Calculated properties

We ran HSE06 on hexagonal Cs3In2Br9 in P63/mmc, no. 194 and found that its calculated VBM–CBM gap is 3.43 eV.
When orthorhombic BaTa2S4 in P212121, no. 19 is calculated with HSE06, the calculated VBM–CBM gap is 0.97 eV.